Calculated properties

crystal, space group, functional, "optical dielectric constant (real part, 633 nm)", Im(ε) at 633 nm
Mg2PdIn8, P4/mmm, r2SCAN, -36, 20